First-principles data

crystal & space group & case & method & remark & result \\
\hline
AsP & - & germanium-for-arsenic substitution (Ge$_{As}$) in a sheet, x_Ge = 25% & HSE06 & doubtful & calculated largest energy gap near the Fermi level 0.811 eV; net μ$_{spin}$ per cell 0.500 Bohr magnetons; largest local magnetic moment (spin contribution) 0.119 Bohr magnetons \\
Ni-Cu-Al compound Ni$_3$CuAl$_3$ & R3m, no. 160 & (11$\bar{2}$0) facet, 5.3 Å slab & PBEsol & - & calculated VBM–CBM gap 0.0 eV \\
LaScNiS$_3$ (lanthanum scandium nickel sulfide) & P2$_1$/m, no. 11 & - & PET-OMat-S (machine-learned potential) & - & V/N 20 Å3/atom \\
(100)-oriented Ag$_2$AlBO$_4$ surface & I$\bar{4}$, no. 82 & 12.0 Å slab & r2SCAN+rVV10 & - & valence band maximum below the vacuum level 5.7 eV \\